compound; symmetry; functional; energy of formation [eV per atom]
CsH3P2O6; P-1, No. 2; r²SCAN; -1.8
cesium cadmium bromide Cs3CdBr6; Cmc21, No. 36; r²SCAN+rVV10; -1.5